First-principles data

electron-impact dissociative attachment of InF₂Cl gas forming InFCl and F⁻ | r²SCAN-D4//ωB97X-D3(BJ) (remark: not checked against measurements) | thermochemical threshold E_th(0 K): 1.07 eV
gas-phase ion-pair formation e⁻ + SiCl2(NHtBu) → SiCl(NHtBu)⁺ + Cl⁻ + e⁻ | B2GP-PLYP-D3(BJ)//ωB97X-D3(BJ) (remark: not checked against measurements) | thermochemical threshold E_th(0 K): 7.53 eV
electron-impact dissociative attachment of SnH₂Cl₂ gas forming SnH₂Cl and Cl⁻ | r²SCAN-D4//ωB97X-D3(BJ) (remark: not checked against measurements) | thermochemical threshold E_th(0 K): 0.27 eV
gas-phase electron-impact dissociative ionization Fe(NO)₂ + e⁻ → NO⁺ + Fe(NO) + 2e⁻ | B2GP-PLYP-D3(BJ)//ωB97X-D3(BJ) (remark: not checked against measurements; a ground state's spin is unsure) | thermochemical threshold E_th(0 K): 11.49 eV
gas-phase dissociative electron attachment e⁻ + EtPO3H2 → CH3CH2P(O)OH⁻ + OH, parent molecule: ethylphosphonic acid | PBE0-D3(BJ)//ωB97X-D3(BJ) (remark: not checked against measurements) | thermochemical threshold E_th(0 K): 3.26 eV
gas-phase ion-pair formation e⁻ + SiH2(OMe) → SiH(OMe)⁺ + H⁻ + e⁻ | CCSD(T)//ωB97X-D3(BJ) (remark: not checked against measurements) | thermochemical threshold E_th(0 K): 10.03 eV
the gas-phase dissociative electron attachment e⁻ + GeH2(NH2) → GeH2 + NH2⁻ | B2GP-PLYP-D3(BJ)//ωB97X-D3(BJ) (remark: not checked against measurements) | thermochemical threshold E_th(0 K): 1.93 eV
process SiCl₂(CO)(g) + e⁻ → SiCl(CO)(g) + Cl⁺(g) + 2e⁻ | PBE0-D3(BJ)//ωB97X-D3(BJ) (remark: not checked against measurements) | thermochemical threshold E_th(0 K): 16.54 eV
gas-phase DEA reaction CH₂SiH₃ + e⁻ → SiH₂CH₂⁻ + H, parent molecule: silylmethyl radical | CCSD(T)//ωB97X-D3(BJ) (remark: not checked against measurements) | thermochemical threshold E_th(0 K): 2.25 eV
gas-phase ion-pair formation e⁻ + Ga(NEt2)3 → Ga(NEt2)2⁻ + NEt2⁺ (rearranged) + e⁻ | PBE0-D3(BJ)//ωB97X-D3(BJ) (remark: not checked against measurements) | thermochemical threshold E_th(0 K): 6.65 eV
dissociative ionization of gas-phase CHBrI by electron impact to give CBrI⁺ + H + 2e⁻ | PBE0-D3(BJ)//ωB97X-D3(BJ) (remark: not checked against measurements) | thermochemical threshold E_th(0 K): 12.18 eV
gas-phase dissociative electron attachment e⁻ + TaCl3(OtBu) → TaCl2(OtBu) + Cl⁻ | r²SCAN-D4//ωB97X-D3(BJ) (remark: not checked against measurements) | thermochemical threshold E_th(0 K): 0.86 eV